Computed values

At the r²SCAN level, Ta3HfW2 [P4/mmm] shows a density of states within about 0.2 eV of the Fermi level of 0.979 states/eV per atom.
At the LAK level, CuO3Pt [R-3] shows a density of states within about 0.2 eV of the Fermi level of 0.816 states/eV per atom.
According to r²SCAN+rVV10, CuGeP2 [I-42d] (+2% biaxial strain in the (001) plane, other dimensions held) has a density of states within about 0.2 eV of the Fermi level of 0.508 states/eV per atom.
At the HLE17 level, CoFeRe [P3m1] shows a density of states within about 0.2 eV of the Fermi level of 1.153 states/eV per atom, a mean Fermi velocity of 3.437 10⁵ m/s, a spin polarisation near the Fermi level of -35.88 % and a largest spin moment on one atom of 2.744 μB.
At the HSE06 level, AgNiY2 [Amm2] ([001]–[100] shear strain: +2.25%) shows a density of states within about 0.2 eV of the Fermi level of 0.522 states/eV per atom, a mean Fermi velocity of 4.940 10⁵ m/s, an energy relative to the unstrained cell of 0.964 meV/atom and a shear stress of 0.592 GPa.
At the r²SCAN level, Al4As3BBi2 [R3m] shows a density of states within about 0.2 eV of the Fermi level of 0.057 states/eV per atom.
At the r²SCAN+D3(BJ) level, AlCuPdRh [F-43m] shows a density of states within about 0.2 eV of the Fermi level of 0.255 states/eV per atom and a mean Fermi velocity of 6.791 10⁵ m/s.
At the r²SCAN level, Hf2NZn [R-3m] shows a density of states within about 0.2 eV of the Fermi level of 0.344 states/eV per atom, a mean Fermi velocity of 5.103 10⁵ m/s, a Drude plasma energy (mean over directions) of 4.244 eV, a Drude plasma energy (in the basal plane) of 4.523 eV, a Drude plasma energy (along c) of 3.622 eV and a resistivity times mean free path, ρλ (mean over directions) of 16.04 10⁻¹⁶ Ω m².
According to HSE06, MoSi2-type PdZr2 [I4/mmm] ([110]–[001] shear strain: +1.5%) has a density of states within about 0.2 eV of the Fermi level of 0.525 states/eV per atom, a mean Fermi velocity of 5.606 10⁵ m/s, an energy relative to the unstrained cell of 0.890 meV/atom and a shear stress of 0.967 GPa.
According to r²SCAN-L, AuCd2Zn3 [R-3m] has a density of states within about 0.2 eV of the Fermi level of 0.258 states/eV per atom.
At the LDA level, OTi6 [P-31m] ((11-20) biaxial strain, ε = +2%) shows a density of states within about 0.2 eV of the Fermi level of 0.888 states/eV per atom.
According to SCAN, Pt2SSe5Ta [P3m1] ((0001) biaxial strain, ε = +0.8%) has a density of states within about 0.2 eV of the Fermi level of 0.251 states/eV per atom.
According to HSE06, CuIr2Ta [I4/mmm] (under biaxial strain of +1.6% in the (001) plane, other dimensions fixed) has a density of states within about 0.2 eV of the Fermi level of 0.308 states/eV per atom, a mean Fermi velocity of 8.114 10⁵ m/s, an energy relative to the unstrained cell of 12.79 meV/atom and a mean in-plane stress, positive in tension of 8.546 GPa.
According to OFR2, AsIn4P3 [Pm-3m] has a density of states within about 0.2 eV of the Fermi level of 0.590 states/eV per atom.
According to SG4, TiZr [I4/mmm] has a density of states within about 0.2 eV of the Fermi level of 1.520 states/eV per atom.
At the PBEsol level, La2Ru2GeSi [P4mm] shows a density of states within about 0.2 eV of the Fermi level of 0.755 states/eV per atom, a shear modulus (Hill average) of 39.68 GPa, a Young's modulus (Hill average) of 102.0 GPa, an elastic constant C11 of 180.8 GPa, an elastic constant C12 of 76.69 GPa and an elastic constant C13 of 40.81 GPa.
According to HSE12s, LaAgMgAl4 [P4/mmm] (on the lattice of LaAgMgIn4) has a density of states within about 0.2 eV of the Fermi level of 0.422 states/eV per atom.
At the r²SCAN+SOC level, AlCTa2 MAX phase shows a density of states within about 0.2 eV of the Fermi level of 0.331 states/eV per atom.
At the TPSS level, AlBi2In [R3m] shows a density of states within about 0.2 eV of the Fermi level of 0.051 states/eV per atom.
According to PBEsol, tungsten mononitride (WN) [Pm-3m] ((001) biaxial strain, ε = -1%) has a density of states within about 0.2 eV of the Fermi level of 0.284 states/eV per atom, a Drude plasma energy (mean over directions) of 5.708 eV, a Drude plasma energy (in the basal plane) of 5.701 eV, a Drude plasma energy (along c) of 5.723 eV, a resistivity times mean free path, ρλ (mean over directions) of 10.73 10⁻¹⁶ Ω m² and a resistivity times mean free path, ρλ (in the basal plane) of 10.73 10⁻¹⁶ Ω m².
According to SCAN+rVV10, ruthenium sesquioxide (Ru2O3) [R-3c] has a density of states within about 0.2 eV of the Fermi level of 0.405 states/eV per atom.
At the LDA level, FeIr2Rh [I-4m2] (under an applied pressure of 6 GPa) shows a density of states within about 0.2 eV of the Fermi level of 1.178 states/eV per atom, a mean Fermi velocity of 4.318 10⁵ m/s, a spin polarisation near the Fermi level of -2.42 % and a largest spin moment on one atom of 1.033 μB.
According to LDA, SiV5 [Cmmm] has a density of states within about 0.2 eV of the Fermi level of 1.006 states/eV per atom.
At the r²SCAN level, HfS2Se2V [C2/m] shows a density of states within about 0.2 eV of the Fermi level of 0.326 states/eV per atom, a spin polarisation near the Fermi level of 72.56 % and a largest spin moment on one atom of 1.343 μB.